## H2O2/HCl oxidation of the Ge-H bond in the germanium cluster model GeH2(GeH3)-H, in water, 3 further explicit waters, etchant at 1 mol/L, its parts already together, one-step oxidation
ωB97M-V/C-PCM//B3LYP-D4 results
remark: this method missed its lab check; the change with temperature is unreliable; B3LYP-D4 and ωB97M-V disagree, so the saddle may be misplaced; probably too high, as this functional overestimates saddles with a long O-O bond; ωB97M-V's barriers for Ge and SiGe are far above those from measured etch rates
log10 of the Eyring rate per bond in s⁻¹ (80 °C, 1 mol/L of preassociated etchant): -8.6